DFT results

Calculations on an ordered monolayer of the amine C6H7N (R-NH2 → RNH2*, R = phenyl) on clean Ir(111) (5.24 molecules/nm², 2 per cell) with r²SCAN+rVV10 on rev-vdW-DF2 geometries (remark: not checked against measurements) yield a work function of the bare surface of 5.65 eV.
With HSE06, we obtain for an Ag-on-Zr substitution in ordered Hf0.5Zr0.5O2 (Cmmm) (remark: less sure for a partly filled d or f shell; the host's gap may be too narrow) an E(2−/−) - E_VBM of 1.77 eV, an E_CBM - E(2−/−) of 3.59 eV, an E(3−/2−) - E_VBM of 2.59 eV and an E_CBM - E(3−/2−) of 2.77 eV.
With r²SCAN on HSE06 geometries, we obtain for a Sc-on-Si substitution in zinc blende silicon carbide (3C polytype, charge 0, spin 1/2, about C3v symmetry, nucleus: Si with 4 C at 1.84 to 1.90 Å, 3.86 Å from the atom with the most spin, mean of 6 alike) a net spin within the atom's Voronoi cell of 0.000 electrons.
With HSE06 on r²SCAN geometries, we obtain for heavily doped SiGe (F-43m) with 3.12% substitution of Si by V ([V] = 7.3×10²⁰ cm⁻³) (ordered alloy, neutral dopants in a periodic supercell, undoped r2SCAN lattice parameters, without SOC) (remark: not checked against measurements; unreliable, as the coarse k-mesh may polarize the carriers falsely) a M_tot per dopant of 3 μ_B, an on-site magnetic moment of vanadium of 2.29 μ_B and a contribution of V's neighbours to the magnetic moment of -0.08 μ_B.
With LDA, we obtain for wurtzite-structure AlN containing 16.7 at.% beryllium and 16.7 at.% silicon relative to total cations (0 GPa, one Al32Be8Si8N48 quasirandom supercell, spatially uniform +P to −P switching through P6_3/mmc) (remark: not checked against measurements) a polarization reversal barrier of 268.2 meV per formula unit, an energy of the polarization-reversed state with respect to the starting state, for a fixed dopant arrangement of 1.6 meV per formula unit and a ½ΔP on switching, c-axis component of 143.5 μC/cm².
With r²SCAN, we obtain for an O atom (bonded to 3 Ga; 1.94 Å from the defect) at interstitial H (charge -1; as a hydroxyl; nearest metals Ga at 2.5 Å, Ga at 2.5 Å, Ga at 2.8 Å, Ga at 2.9 Å and Ga at 3.1 Å) in Ga2O3 in the amorphous phase (remark: not checked against measurements; a learned potential made the glass; metals trap two of the electrons; without the cell's charged background, about 0.2 eV higher per unit of positive charge; with the core hole its sign may differ) an initial-state contribution to the O 1s binding energy shift from the average over O atoms in the defect-free film of -0.42 eV and a defect-induced initial-state shift in the O 1s binding energy of the same atom of -0.19 eV.
With r²SCAN on HSE06 geometries, we obtain for Pt on Ti's site in rutile TiO2 (P42/mnm) (charge +2, spin 1, about C1 symmetry, nucleus: O with 1 Pt at 1.96 Å and 2 Ti at 1.97 to 1.99 Å, 2.52 Å from the atom with the most spin, mean of 2 alike) (remark: in a test radical the isotropic part was over 25% off the all-electron value) an isotropic hyperfine interaction with the oxygen-17 nucleus of -5.39 MHz and a ¹⁷O anisotropic HFCC A_aniso (A∥ = A_iso + 2A_aniso) of -8.80 MHz.
With r²SCAN, we obtain for an O atom (bonded to 1 In and 2 Ga; 2.96 Å from the defect) at an O vacancy holding one H (charge +1; as H on metal; the missing O was bonded to 1 In and 2 Ga; nearest metals Ga at 1.8 Å, Ga at 2.0 Å, In at 2.6 Å, In at 3.3 Å and In at 3.3 Å) in non-crystalline In-Ga oxide of metal composition In:Ga = 2:1 (remark: such values missed their lab check; a learned potential made the glass) a nuclear quadrupole coupling constant C_Q of ¹⁷O of 5.04 MHz and an asymmetry parameter of the nuclear quadrupole interaction of 0.56.
Calculations on the complex formed by a missing O atom and a Nb-on-Zr substitution in monoclinic zirconia (charge 0, spin 1/2, on the O site with 4 Zr at a mean 2.21 Å, about C1 symmetry, nucleus: Zr with 6 O at 2.04 to 2.25 Å, 3.46 Å from the atom with the most spin) with r²SCAN on HSE06 geometries (remark: hardly checked against measurements for such a metal; the isotropic part lacks core polarization; in a test radical the isotropic part was over 25% off the all-electron value) yield a Zr-91 spin-dipolar hyperfine constant A_dip (A∥ = A_iso + 2A_dip) of -1.02 MHz.
With r²SCAN, we obtain for an O atom (bonded to 2 In and 1 Ga; 3.66 Å from the defect) at an O vacancy (charge +2; the missing O was bonded to 2 In and 1 Ga; nearest metals Ga at 2.1 Å, In at 2.2 Å, In at 2.3 Å, In at 3.1 Å and Zn at 3.4 Å) in amorphous mixed oxide of indium, gallium and zinc in the atomic proportions 3:1:1 (remark: such values missed their lab check; a learned potential made the glass) a nuclear quadrupole coupling constant C_Q of ¹⁷O of 6.30 MHz and an asymmetry parameter of the nuclear quadrupole interaction of 0.59.
With HSE06 ΔSCF on r²SCAN+rVV10 geometries, we obtain for a surface Hf atom (bonded to 6 O and H; 1.4 Å below the adsorbate-free surface's top heavy atom) beside intact adsorbed SiHMe3 on bare monoclinic HfO2(-111) (coverage 0.76 per nm²) (remark: its lab check passed, but had no case like this; its calibration, in a metal, may not carry over; less sure for a transition metal in a compound) an EB(Hf 4f7/2) (adsorbate-free surface E_vac = 0, calibrated to one experimental line) of 21.61 eV.
Calculations on the reaction Ru(dmbd)(CO)3* + O* → Ru(CH3C(CH2)C(CH2)CH2)(CO)3* + OH* on Ru(10-15) precovered with 5.9 O per nm² (1.69 nm² cell, dmbd: 2,3-dimethylbutadiene) with rev-vdW-DF2 (remark: this method missed its lab check on clean surfaces' barriers; the search may have missed a lower arrangement of the layer; the clean surface was searched harder than the layer; it binds differently on the clean surface; the clean surface's cell may differ in width) yield a ΔEa,app (covered − clean), with gas-phase reference states of 2.29 eV.
Calculations on V_O defect in the interface region of Al2O3 on Al0.25Ga0.75N(0001) (2.9 Å into the amorphous Al2O3 from interface 2, the N face, (000-1), of Al0.25Ga0.75N against Al2O3, total charge +1, reaction: H in the O vacancy → the vacancy + H on a nearby anion) with r²SCAN (remark: one path at one site in one model; only H's modes are counted; not checked against measurements) yield a ZPE correction to the forward barrier (H) of -0.083 eV, a zero-point energy correction to the forward activation energy, with deuterium of -0.059 eV, a ΔZPE of the reverse barrier with hydrogen of -0.144 eV, a zero-point energy correction to the reverse barrier for deuterium of -0.102 eV, a zero-point vibrational energy (ZPVE) correction to the energy of reaction, with H of 0.062 eV and a zero-point energy correction to the reaction energy, with deuterium of 0.044 eV.
With harmonic transition-state theory on optB88-vdW//rev-vdW-DF2, we obtain for the elementary step Al(C2H5)2* + Ti(CH3)Cl3* → Al(C2H5)2Cl* + Ti(CH3)Cl2* on Al-terminated Al3Ti(110) (remark: the same calculation in rev-vdW-DF2 missed its lab check on barriers; further bonds break past the saddle) a common logarithm of the rate constant of the forward reaction in s⁻¹ per site, at 200 °C and unit coverages of 7.0, a common logarithm of the rate constant of the forward reaction in s⁻¹ per site, at 300 °C and unit coverages of 8.0, a common logarithm of the rate constant of the forward reaction in s⁻¹ per site, at 400 °C and unit coverages of 8.7 and a log₁₀(k_−1/s⁻¹), reverse step, per site with θ = 1 for each reacting adsorbate, T = 300 °C of 10.6.
With PBEsol ΔSCF on r²SCAN+rVV10 geometries, we obtain for a Si atom (bonded to 3 H and N, and to N of the surface) of intact adsorbed SiH3(NMe2) on clean AlN(10-10) slab (θ = 1.08 nm⁻²) (remark: its lab check passed, but had no case like this; at best metastable, as a reacted form is lower) an EB(Si 2p3/2) (adsorbate-free surface E_vac = 0, calibrated to one experimental line) of 106.06 eV.
Calculations on the complex formed by a single vacancy and a substitutional C atom in diamond-cubic germanium (at the measured lattice, charge -2, C3v symmetry, local vibrational mode: the only one, 2-fold degenerate) with RPBE yield a harmonic frequency calculated in the 64-atom host supercell with one k-point of 611 1/cm.
Calculations on N2H4 on N(CH3)2-precovered Mo(110) (4.5 N(CH3)2/nm²) (lateral cell area: 1.12 nm²) with rev-vdW-DF2 (remark: the layer rearranges into a higher form than its reference, and a lower one may exist) yield a minimum adsorbate–surface N–Mo distance of 2.30 Å, a maximum N-H bond length within the adsorbate of 1.03 Å and an internal N-N bond length of the adsorbate of 1.45 Å.
Calculations on erbium-doped o-HfO2 (Pbcn), dopant content 6.25% of cation sites, compensating oxygen-vacancy content 1.56% of oxygen sites (in-plane cell vectors of the polar phase's (001) plane scaled by -2% biaxial strain, own orientation of lowest energy, one special quasi-random Hf30Er2O63 cell) with r²SCAN+rVV10 yield an effective coordination number of Er of 5.4, a mean Er bond length of 2.210 Å, an effective coordination number of Hf of 5.7, a mean Hf bond length of 2.071 Å, an effective coordination number of O of 2.9 and a mean O bond length of 2.077 Å.
With r²SCAN on r²SCAN+rVV10 geometries, we obtain for the reaction B-N + CH3OH → B-OCH3 + H-N of one molecule with one B-N bond in amorphous SiBCN containing 8 atomic percent hydrogen (modeled as Si28B24N54C8H10) (average of 3 typical bonds) (remark: the same calculation in r2SCAN+rVV10 missed its lab check on reaction energies; the glass is a bond-switching model; this glass's gap and easiest reactions may be those of defects; many such bonds gave no path; at some sites the attacked bond doesn't fully break) a reaction energy ΔE referenced to the isolated molecule and the bare glass, negative if favorable of 0.40 eV.
With r²SCAN+rVV10, we obtain for an Ag-on-Pb substitution in rock salt lead selenide a Q_Bader(Ag), q = -1 of 0.39 e.
Calculations on the band of the Si-O stretch of OH bonded to Si (mixed with the bend of OH bonded to Si; motion of the slab's own bonds; the lower in wavenumber of 2 such; one mode per cell) at the reacting site after the step O-MoCl4* + N2H4 → O-MoCl3(NHNH2)* + HCl (earlier: MoCl5 binds at O-H and loses Cl as HCl) on hydroxylated α-cristobalite SiO2(101) (single silanols, 4.9 OH/nm²) (A_cell = 1.6 nm²) with rev-vdW-DF2 (remark: not checked against measurements; the product may have lower forms) yield an absolute IR intensity A per cell (E-field perpendicular to the surface) of 34 km/mol.
Calculations on the complex formed by a N-on-O substitution and a Ge-on-Al substitution in sapphire (alumina) (charge +1, spin 1/2, about C1 symmetry, nucleus: Al with 5 O at 1.82 to 2.01 Å and 1 N at 2.10 Å, 2.1 Å from the atom with the most spin) with PBEsol on HSE06 geometries (remark: the isotropic part lacks core polarization) yield a ²⁷Al isotropic hyperfine coupling constant of 3.05 MHz and a b(²⁷Al) = (A∥ − A_iso)/2 of 3.37 MHz.
With ωB97M-V/SMD//B3LYP-D4, we obtain for the splitting of the Ge–N bond of GeF3-NH2 (a molecular model of the oxidised surface of germanium nitride) on reaction with HCl in water (3 more waters included explicitly, 1 mol dm⁻³ etchant with its components already associated, proceeds associatively) (remark: this method missed its lab check) an E_elec(RC) rel. to isolated reactants of -28.3 kJ/mol, an electronic energy of formation of the first intermediate (adduct) from the isolated reactants of -81.3 kJ/mol, a ΔE_elec of the H-transfer transition state TS2 vs. separated reactants of -80.9 kJ/mol, an electronic energy of the adduct intermediate IM2 with respect to the separated reactants of -104.5 kJ/mol, an electronic energy at the third saddle point (forming Ge···O bond) with the separated reactants taken as zero of -100.7 kJ/mol and an electronic energy of the third intermediate (an adduct) with respect to the isolated reactants of -157.1 kJ/mol.
With r²SCAN, we obtain for an extra N atom in amorphous Mo2C (in one cell, at the most stable site, with nearby atoms Mo 2.11, Mo 2.12, Mo 2.16, Mo 2.20, Mo 2.26, Mo 2.35 Å away) (remark: a most stable site has a host atom moved to another place, and a lower one may have been missed; a learned potential made the glass) an AIM charge of N of -1.41 e, an approximate volume change per added N atom of 2.1 Å³ and a displacement of the most displaced host atom (C) of 2.42 Å.